First-principles data

With PET-OMAD-S (machine-learned potential), we obtain for ordered SnS$_{0.5}$Se$_{0.5}$ [R-3m] a mean atomic volume of 25 Å3/atom.
With GLLB-SC, we obtain for NaInGeS4 [P63] (at 8 GPa) (remark: doubtful) a hole effective mass m$_h$* harmonically averaged over directions of 1.341 mₑ.
With PBE, we obtain for calcium fluoride (CaF$_2$) [Pmc2$_1$] (+1.12% shear strain between [100] and [010]) a mean nearest-neighbour (NN) spacing of 2.284 Å, a minimum first-shell coordination distance d$_{min}$ of Ca of 2.220 Å and a longest Ca bond length in the first coordination shell of 2.443 Å.
Calculations on BaSrVSnO$_6$ [P3m1] with PBE+U yield a mean atomic volume of 16 Å3/atom.
With MS2, we obtain for VNbSe$_4$ [Cmmm] (+1% biaxial strain in the (001) plane) a density of states within about 0.2 eV of the Fermi energy of 0.541 states/eV per atom, a spin polarization P close to the Fermi level of 38.68 % and a maximum site-projected spin moment of 1.449 Bohr magnetons.
With MACE-MPA-0 (machine-learned potential), we obtain for CoNiCu$_2$ [Cmmm] a minimum optical phonon frequency ω$_{min}$ at the Γ point (imaginary modes negative) of 93.91 cm^-1.
With PBEsol, we obtain for ordered Hf$_{0.5}$Zr$_{0.5}$O$_2$ [P2$_1$] (-1.2% biaxial strain in the (001) plane) a mean atomic volume of 11 Å3/atom.
With r2SCAN, we obtain for TaHf$_7$Si$_8$ [Pmmm] a mean atomic volume of 17 Å3/atom.